DFT results

## Si: silicon with 2 O added, structure 494a51
PBEsol results
energy relative to the initial configuration: -0.69 eV